Calculated properties

Within r2SCAN, C$_{6}$Si$_{5}$Sn (P3m1) is found to have an E$_{form}$ of -0.07 eV per atom.
Ag$_{3}$Al$_{2}$Cu$_{2}$Pt (Fmmm) was studied in HSE06, where its E$_{form}$ equals -0.22 eV per atom.
Co$_{2}$GeZn (Cmmm) was studied in HSE06, where its volume equals 11.5 Å^3/atom.
CuF$_{4}$Mg (P2$_{1}$/c) (using the MgAgF$_{4}$ cell parameters) was studied in LDA, where its calculated energy gap equals 0.51 eV.